Calculated properties

r²SCAN+SOC run on Ba2CuGa7 (#99), point defect Ba_i[0], supercell size: 30 atoms finished: mean density of states in a window of roughly ±0.4 eV centred on EF = 0.316 states/eV per atom
r²SCAN-L run on MgAuSe2O6 (P-1), neutral O vacancy (2-fold site), 30-atom cell (remark: doubtful: the average over energy may be far from the value at the Fermi level itself, and can even change the other way) finished: mean density of states in a window of roughly ±0.4 eV centred on EF = 0.173 states/eV per atom
rVV10 run on ZrSnS2Se2 (#12) finished: mean density of states in a window of roughly ±0.4 eV centred on EF = 0.311 states/eV per atom
GGA-PBEsol run on Ta5WMo6 (Immm), neutral Ta vacancy (site 1 of 3), 24-atom cell finished: mean density of states in a window of roughly ±0.4 eV centred on EF = 0.723 states/eV per atom
OFR2 run on Mg3Y2 (P4/mmm) finished: mean density of states in a window of roughly ±0.4 eV centred on EF = 0.836 states/eV per atom
rSCAN run on RuNiCuAl3 (#156) finished: mean density of states in a window of roughly ±0.4 eV centred on EF = 0.433 states/eV per atom
r²SCAN+rVV10 run on Ti2FeIr2CuAl2 (#115) finished: mean density of states in a window of roughly ±0.4 eV centred on EF = 0.392 states/eV per atom
r2SCAN meta-GGA run on Ti2ZnN MAX phase, point defect Ta_Ti, 1 out of 16 finished: mean density of states in a window of roughly ±0.4 eV centred on EF = 0.487 states/eV per atom
OFR2 run on LaSc2O4 (#227) finished: mean density of states in a window of roughly ±0.4 eV centred on EF = 0.394 states/eV per atom
r²SCAN-L run on IrAu8 (#139), point defect Cu_Au (next to 11 Au and 1 Ir), 12.5% Cu-doped finished: mean density of states in a window of roughly ±0.4 eV centred on EF = 0.531 states/eV per atom
GGA-PBEsol run on Ti17PbO18 (#160) finished: mean density of states in a window of roughly ±0.4 eV centred on EF = 0.226 states/eV per atom
HISS run on Sr2Pt4Si3 (#5) finished: mean density of states in a window of roughly ±0.4 eV centred on EF = 0.416 states/eV per atom
HSE06 hybrid DFT run on BaPdSn (#198), point defect H_i[0], supercell size: 24 atoms finished: mean density of states in a window of roughly ±0.4 eV centred on EF = 0.321 states/eV per atom
r2SCAN meta-GGA run on Sr4Fe3IrSi4 (#115), point defect V_Fe[0] (site 1 of 3), supercell size: 24 atoms finished: mean density of states in a window of roughly ±0.4 eV centred on EF = 0.720 states/eV per atom
TM run on Hf2RhNiCu2Al2 (#115) finished: mean density of states in a window of roughly ±0.4 eV centred on EF = 0.514 states/eV per atom
GGA-PBEsol run on SnPt3SSe7 (#156) finished: mean density of states in a window of roughly ±0.4 eV centred on EF = 0.172 states/eV per atom